GeBi2S2Te2 in No. 160 / optB88-vdW / volume: 30.0 Å³/atom
CsRbLi4BiSb in No. 25, at p = 4 GPa / DFT-PBEsol (remark: without LO-TO splitting) / top optical phonon: 437 cm-1